Calculated properties

We ran r2SCAN+rVV10 on one Cl2 molecule in amorphous Si₄₆N₃₂C₂₆H₂₈ (SiCN:H, [H] = 21 at.%) (min.-energy site, 1 cell, d(center–nearest atom) = 1.77 Å in pristine glass, min. contact d(Cl···H) = 1.93 Å) (remark: not checked against measurements; the glass is a bond-switching model; for the intact gas, which may also react with the glass) and found that its energy of solution from the gas phase (negative if energetically favourable) is 0.78 eV and its ZPE correction to the solution energy is 0.05 eV.
When Cl bound to the Al vacancy in Mo₃Al (Pm3̄n, #223) (Cl adjacent to 11 Mo, relative to the defect-free crystal and gas-phase Cl₂, pure Al as reservoir for the removed Al) is calculated with RPBE on rescaled r2SCAN geometries (remark: not checked against measurements), the dissolution energy neglecting zero-point vibrations is 4.71 eV and the E_sol incl. r2SCAN ZPE is 4.72 eV.
We ran PBEsol on r2SCAN geometries on an interstitial Ni atom in OSG (SiCOH) with two methyl groups per three Si atoms (charge state +1, EF at midgap, averaged over the lowest-energy site of each cell) (remark: not checked against measurements; the glass is a bond-switching model) and found that its formation energy in the Ni-rich limit (bulk Ni reference) is 3.14 eV and its solution energy with a gas-phase Ni atom as reference is -2.32 eV.
When one CH4 molecule in amorphous SiN:H network in which H makes up 20% of the atoms (Si₄₄N₆₂H₂₆ cell) (most stable site in a single supercell, center 2.1 Å from the nearest unperturbed host atom, shortest guest–host distance d(H–H) = 1.76 Å) is calculated with rev-vdW-DF2 on r2SCAN+rVV10 geometries (remark: not checked against measurements; the glass is a bond-switching model), the energy of solution from the gas phase (negative if energetically favourable) is 0.39 eV.